Simulation summary

Crystal & Space group & System & Functional & Remark & Axial ⁹¹Zr hyperfine coupling b (A∥ = a + 2b) [MHz] \\
\hline
monoclinic ZrO2 & P21/c & F on O's site next to Si on Zr's site, charge 0, spin 1/2, on the O site with 4 Zr at a mean 2.21 Å, about C1 symmetry, nucleus: Zr with 7 O at 2.05 to 2.28 Å, 3.43 Å from the atom with the most spin & DD-PBE0 on HSE06 geometries & this charge is never the stable one; the isotropic part lacks core polarization & -1.20 \\